DFT results

compound, space group, case, functional, result
LiBC, P63/mmc, at p = 3 GPa, HSE06@PBE, calculated band gap 1.6 eV
LaNi2B2C, I4/mmm, -, GGA-PBE, electronic DOS in a window of about ±0.2 eV centered on the Fermi energy 0.389 states/eV per atom